First-principles data

| Formula | Symmetry | System | Theory | Result |
|---|---|---|---|---|
| TaWMoS<sub>6</sub> | - | free-standing 2D crystal | vdW-DF-C09 | work function 5.8 eV |
| Cr4NbN5 | Immm | - | PET-OMat-S (machine-learned potential) | formation energy -0.5 eV/atom |
| trigonal zinc tin nitride | P3m1 | - | PBEsol | volume 13 Å³/atom |
| tetragonal PbCaTi<sub>2</sub>O<sub>6</sub> | P4/mmm | - | PBE | volume 12 Å³/atom |
| Ba2RuTaO6 | Fm-3m | - | r2SCAN | volume 13 Å³/atom |
| rhombohedral PbSnI<sub>6</sub> | R3 | uniaxial strain ∥ [11-20]: -0.8% | r2SCAN+D3(BJ) | mean electron effective mass 0.87 m_e |
| NbRuN2 | P-6 | - | SevenNet-l3i5 (machine-learned potential) | formation energy -0.3 eV/atom |
| tetragonal AuCuFe<sub>2</sub>P<sub>2</sub> | P-4m2 | - | PBE | formation energy 0.2 eV/atom |